First-principles data

Calculations on an O atom (neighbours Ga at 1.88 Å (which has 4 O), Ga at 2.02 Å (5 O), In at 2.17 Å (6 O)) in a-InGaZnO (In:Ga:Zn = 1:3:2) (defect-free, quenched sample 3) with HSE06 ΔSCF on r2SCAN geometries (remark: not checked against measurements; a learned potential made the glass) yield an oxygen 1s core-level binding energy minus its mean value in the film without defects of -0.29 eV.
With DFT-LDA, we obtain for a parallel bilayer of WSe2 sliding from AbA BcB to AbA CaC stacking (at -4% biaxial strain, sites lettered from the bottom, anions in capitals) (remark: the same calculation in r2SCAN+rVV10 missed its lab check) a Frenkel–Kontorova width of a shear-type domain wall of 4.70 nm.